Calculated properties

crystal, space group, system, functional, remark, lowest stable charge [e]
ordered Hf0.5Zr0.5O2, No. 7, "substitutional Sc impurity at the Hf site adjacent to a substitutional Mg impurity at the Hf site, chemically ordered alloy", HSE06, shallow levels aren't counted, -3